Calculated properties

Ag2LaZn3 [P6/mmm] by r2SCAN meta-GGA => a-axis plasma energy 5.0 eV, Drude plasma energy ħω_p in the c direction 5.3 eV
FeGa2S4 [I-42m], 300 K by r2SCAN meta-GGA => median free path of the heat carriers 150 nm, median vg of heat-carrying phonons 2.7 km s⁻¹, median phonon lifetime (heat-carrying modes) 49 ps